{"compound": "TaNbO2Se2", "system": "sheet", "method": "GGA-PBE", "density of states N(E) averaged over approximately E_F ± 0.2 eV [states/eV per atom]": 0.449}
{"compound": "Fe3Co2Ni", "space_group": "Cmmm", "system": "biaxially strained by +1% in the (001) plane", "method": "GGA-PBE", "density of states N(E) averaged over approximately E_F ± 0.2 eV [states/eV per atom]": 1.055, "spin polarisation near the Fermi level [%]": -73.98, "largest atomic spin magnetic moment [μ_B]": 2.759, "E(ε) − E(0) [meV atom⁻¹]": 0.593, "average in-plane stress (tensile positive) [GPa]": 0.430}
{"compound": "CuGaS2", "space_group": "P3m1", "system": "biaxially strained by -3% in the (0001) plane", "method": "LDA", "density of states N(E) averaged over approximately E_F ± 0.2 eV [states/eV per atom]": 0.122}
{"compound": "TeMoO6", "space_group": "P4/mmm", "system": "with the lattice vectors of WMoO6", "method": "GGA-PBEsol", "remark": "doubtful", "density of states N(E) averaged over approximately E_F ± 0.2 eV [states/eV per atom]": 0.135}
{"compound": "ScZrGa2", "space_group": "Pmmm", "system": "biaxially strained by -2% in the (001) plane", "method": "GGA-PBEsol", "density of states N(E) averaged over approximately E_F ± 0.2 eV [states/eV per atom]": 0.781, "mean Fermi speed [10⁵ m/s]": 3.558, "E(ε) − E(0) [meV atom⁻¹]": 6.577, "average in-plane stress (tensile positive) [GPa]": -2.829}
{"compound": "AsTe", "space_group": "F-43m", "method": "r2SCAN+D3(BJ)", "density of states N(E) averaged over approximately E_F ± 0.2 eV [states/eV per atom]": 0.678, "mean Fermi speed [10⁵ m/s]": 7.198, "energy relative to the rock-salt phase [meV atom⁻¹]": 424.3}
{"compound": "La2TiFeO6", "space_group": "Fm-3m", "method": "vdW-DF-cx", "density of states N(E) averaged over approximately E_F ± 0.2 eV [states/eV per atom]": 0.274, "spin polarisation near the Fermi level [%]": -99.45, "largest atomic spin magnetic moment [μ_B]": 3.527}
{"compound": "Al3Ge", "space_group": "P63/mmc", "method": "GGA-PBEsol", "density of states N(E) averaged over approximately E_F ± 0.2 eV [states/eV per atom]": 0.464}
{"compound": "Cu2AsBr", "space_group": "P3m1", "system": "+1.5% uniaxial strain along [11-20]", "method": "GGA-PBE", "density of states N(E) averaged over approximately E_F ± 0.2 eV [states/eV per atom]": 0.390, "mean Fermi speed [10⁵ m/s]": 4.736, "E(ε) − E(0) [meV atom⁻¹]": 0.252, "uniaxial stress (+ tensile, − compressive) [GPa]": 0.264}
{"compound": "In3PSb2", "space_group": "I4/mmm", "system": "+1.6% strain applied along the [001] axis", "method": "r2SCAN+D3(BJ)", "density of states N(E) averaged over approximately E_F ± 0.2 eV [states/eV per atom]": 0.563}
{"compound": "CoRu2Ni", "space_group": "P-6m2", "method": "WC", "density of states N(E) averaged over approximately E_F ± 0.2 eV [states/eV per atom]": 1.469, "mean Fermi speed [10⁵ m/s]": 2.669, "largest atomic spin magnetic moment [μ_B]": 0.000}
{"compound": "Pb5C3Ge2", "space_group": "P3m1", "system": "at 1.5 GPa", "method": "rev-vdW-DF2", "density of states N(E) averaged over approximately E_F ± 0.2 eV [states/eV per atom]": 0.293}
{"compound": "CoPtMnNi", "space_group": "P4mm", "method": "GGA-PBEsol", "density of states N(E) averaged over approximately E_F ± 0.2 eV [states/eV per atom]": 1.455, "mean Fermi speed [10⁵ m/s]": 1.941, "spin polarisation near the Fermi level [%]": -1.32, "largest atomic spin magnetic moment [μ_B]": 2.719}
{"compound": "ZrTe2", "space_group": "P-3m1", "method": "LDA", "density of states N(E) averaged over approximately E_F ± 0.2 eV [states/eV per atom]": 0.345, "mean Fermi speed [10⁵ m/s]": 5.353}
{"compound": "D022-TiGa3", "method": "r²SCAN", "density of states N(E) averaged over approximately E_F ± 0.2 eV [states/eV per atom]": 0.330, "mean Fermi speed [10⁵ m/s]": 6.048}
{"compound": "SnBiF", "space_group": "P3m1", "method": "optB88-vdW", "density of states N(E) averaged over approximately E_F ± 0.2 eV [states/eV per atom]": 0.651}